At the PET-OMat-S (machine-learned potential) level, ScMo$_2$B$_6$ in #191 shows a second-order elastic constant C$_{44}$ of 195.1 GPa, an isotropic Poisson ratio (VRH) of 0.216, an aggregate compressional wave velocity V$_P$ of 8.796 km s⁻¹, a v$_t$ (polycrystal) of 5.291 km s⁻¹ and a Debye characteristic temperature from elastic data of 835.8 K.
At the DFT-r2SCAN level, RbCsS in F-43m shows a second-order elastic constant C$_{44}$ of 4.75 GPa, an isotropic Poisson ratio (VRH) of 0.335, an aggregate compressional wave velocity V$_P$ of 2.726 km s⁻¹, a v$_t$ (polycrystal) of 1.358 km s⁻¹ and a Debye characteristic temperature from elastic data of 130.1 K.